3R-molybdenum disulfide, free-standing 2D crystal, 3L by HSE06@PBE (remark: doubtful: the step to a band edge, which was taken from another method's bands, may not hold here) => calculated bandgap energy 1.62 eV
ZnTlGaO4 (space group R3m) by HSE06@PBE => calculated bandgap energy 1.83 eV
ZrS2 (zirconium disulfide) (space group P21/c), (001) surface plane, film 9.3 angstroms in thickness by HSE06@PBE => calculated bandgap energy 2.06 eV; vs measured: bulk ZrS2 (1T, P-3m1): band gap = 1.68 eV
HgPbSTe (11-20) surface (space group R3m), film 4.8 angstroms in thickness by PBEsol => calculated bandgap energy 1.71 eV